With DFT-r2SCAN, we obtain for the I 3d level in monoclinic KMoO3(IO3) (P2_1/c) (reference: PbI2, in space group 164) a binding energy from the valence band top of 621.64 eV, a binding energy shift of 3.94 eV, an initial state part of the shift of 3.09 eV and a screening part of the shift of 0.85 eV.

Calculations on holes in Y2MgF8 (C2/m) with HSE06 + SOC (remark: The holes are so heavy that they may hop rather than move in bands, which the calculation assumes) yield a Seebeck coefficient at 300 K (doping 1e+18 per cm³) of 809 μV/K, a Seebeck coefficient at 300 K (doping 1e+19 per cm³) of 610 μV/K, a Seebeck coefficient at 300 K (doping 1e+20 per cm³) of 412 μV/K and a Seebeck coefficient at 300 K (doping 1e+21 per cm³) of 211 μV/K.

With HSE06 + SOC, we obtain for electron transport in hexagonal CsPb(CO3)F (P-6m2) a Seebeck coefficient at 300 K (doping 1e+18 per cm³) of -520 μV/K, a Seebeck coefficient at 300 K (doping 1e+19 per cm³) of -324 μV/K, a Seebeck coefficient at 300 K (doping 1e+20 per cm³) of -147 μV/K and a Seebeck coefficient at 300 K (doping 1e+21 per cm³) of -46 μV/K.

Calculations on tetragonal ScCoC2 (P4/nmm) with r2SCAN + SOC (remark: The undoped crystal's own electrons and holes change the coefficient by 10 μV/K or more up to 10²⁰ per cm³ at 300 K, up to 10²¹ at 600 K and up to 10²¹ at 900 K, and the second set's often at heavier doping and lower temperature too. Those values, of which some even have their sign reversed, hang on the overlap, and on giving electrons and holes the same relaxation time. r2SCAN can close a real gap) yield a undoped conductivity over relaxation time (a, 300 K) of 130 ×10¹⁸ per Ω m s, a undoped conductivity over relaxation time (a, 600 K) of 130 ×10¹⁸ per Ω m s, a undoped conductivity over relaxation time (a, 900 K) of 140 ×10¹⁸ per Ω m s, a undoped conductivity over relaxation time (c, 300 K) of 220 ×10¹⁸ per Ω m s, a undoped conductivity over relaxation time (c, 600 K) of 220 ×10¹⁸ per Ω m s and a undoped conductivity over relaxation time (c, 900 K) of 230 ×10¹⁸ per Ω m s.

With DFT-r2SCAN, we obtain for trigonal MgSiTeO6 (P-31c) an electron Frohlich coupling of 1.84, an electron polaron binding of 155 meV, an electron polaron mass of 0.73 m_e and a mean longitudinal polar phonon of 83 meV.

Calculations on BaSbAsO6 (P312) with DFT-r2SCAN yield a strongest infrared line of 513 cm-1, a strongest infrared line's intensity of 2150 km/mol, a total infrared intensity of 5647 km/mol and a highest polar longitudinal frequency of 721 cm-1.

Calculations on monoclinic Rb5Li6B11O22 (C2) with DFT-r2SCAN yield an electronic permittivity of 2.37, an ionic permittivity of 4.46, a refractive index of 1.54, a birefringence of 0.033, a reflectance below the gap of 0.045 and an electronic polarisability of 40.8 Å³ per formula unit.

Calculations on electrons in MgGe2O5 (P-1) with r2SCAN + SOC yield a Seebeck coefficient at 600 K (doping 1e+18 per cm³) of -445 μV/K, a Seebeck coefficient at 600 K (doping 1e+19 per cm³) of -252 μV/K and a Seebeck coefficient at 600 K (doping 1e+20 per cm³) of -93 μV/K.